Calculated properties

## Tm₂Zn₁₇ in R3̄m
r²SCAN results
ρ(300 K): 17.2 μΩ-cm

## K₂LiBO₃ in C2, (2 0 1) slab
r²SCAN results
specific surface energy: 0.49 J m⁻²

## Ca3TeO6 in P21/c
r²SCAN results
density ρ: 4.40 g/cm^3
signed distance to the hull of all other phases (positive above): -72 meV atom⁻¹
atomization energy per atom: 5.17 eV atom⁻¹

## AgAlGeSe₄ in I4̄
strained cells' stresses (r2SCAN) results
longitudinal elastic constant supplied to AMSET: 61 GPa

## CsPtHg₃ in Pm3̄m, (1 1 0) slab
r²SCAN results
vacuum work function: 3.21 eV

## LaHfSbO₆ in P312
r2SCANh results
net magnetization: 0.00 μB per atom

## ScInTe₃ in Pnma
r²SCAN results
volume per atom: 34.7 Å³/atom

## YSi₃ in I4/mmm
r2SCAN+rVV10 results
shear modulus G: 56 GPa
elastic modulus: 141 GPa

## NbPd₂Te₃ in P2₁/m
r2SCAN+rVV10 results
volume per atom: 24.7 Å³/atom

## ZnBe₂Te₃ in Cc
HSE06 results
calculated electronic band gap: 2.74 eV

## CdZn₂Te₃ in Cc
Boltzmann equation in r2SCAN results
ratio of coherence conductivity κc to total lattice thermal conductivity κL at room temperature (BTE with the r2SCAN functional): 2.00 %
κL,max/κL,min at room temperature (r2SCAN, BTE): 1.13
r2SCAN BTE phonon thermal conductivity κph in the direction of poorest heat conduction at room temperature: 5.60 W/(m K)
mean relative phonon linewidth at room temperature (BTE, r2SCAN): 1.19 %
κl,avg (300 K, phonon BTE, r2SCAN): 5.98 W/(m K)
r2SCAN orientationally averaged lattice thermal conductivity κ_lat for 50 nm grains at room temperature: 2 W/(m K)

## Pr₂Ni₃Rh in R3̄m
r²SCAN results
ΔEf: -0.35 eV atom⁻¹

## SrAgGe in P6̄m2
r²SCAN results
ΔEf: -0.47 eV atom⁻¹

## Y₄Ir₇Ge₆ in Im3̄m
the Boltzmann equation for a metal (r2SCAN, scaled by Ziman's formula, with PBEsol's spin-orbit correction) results
electrical resistivity due to phonon scattering at 77 K in the Ziman approximation, using r2SCAN with any correction for spin-orbit interaction: 7.81 μΩ-cm

## Cu₂CdSnTeSe₃ in Cm
r²SCAN results
ΔEf: -0.40 eV atom⁻¹

## Sc₂BiS in R3̄m
r²SCAN results
shear modulus G: 48 GPa
elastic modulus: 120 GPa

## Zr3NbC4 in Pm-3m, spin-orbit: if heavy
r²SCAN results
electrical resistivity of a square nanowire 8 nm wide at room temperature (r2SCAN, with any SOC correction): 33.1 μΩ-cm

## SrY₂S₄ in Pnma
r²SCAN results
calculated direct band gap: 2.23 eV
experiment: band gap = 3.1 eV (orthorhombic)

## YbHg₂ in P6/mmm, (101̄1) slab
r²SCAN results
specific surface energy: 0.72 J m⁻²

## Hf6C in P-31m
r²SCAN results
ΔEf: -0.28 eV atom⁻¹

## super-Cmcm indium monoantimonide
r2SCAN+rVV10, with independent particles results
k (film, λ = 193 nm): 2.12
film refractive index at 193 nm: 0.74

## SrCu(TeO₃)₂ in C2/c
Boltzmann equation in r2SCAN+U results
relative contribution of phonon coherences to the lattice thermal conductivity at room temperature (BTE, r2SCAN+U): 11.97 %
r2SCAN+U average phonon linewidth-to-frequency ratio at room temperature: 2.6 %

## monoclinic yttrium oxide hydroxide, (0 0 1) slab
r²SCAN results
IP: 4.89 eV

## MgSnAsP in Cc, temperature: 300
Boltzmann equation in r2SCAN results
average κL (r2SCAN, 300 K): 13.8 W/(m K)
r2SCAN BTE phonon thermal conductivity κph in the direction of poorest heat conduction at room temperature: 12.55 W/(m K)
κL,max/κL,min at room temperature (r2SCAN, BTE): 1.26
mean relative phonon linewidth at room temperature (BTE, r2SCAN): 0.83 %
ratio of coherence conductivity κc to total lattice thermal conductivity κL at room temperature (BTE with the r2SCAN functional): 0.51 %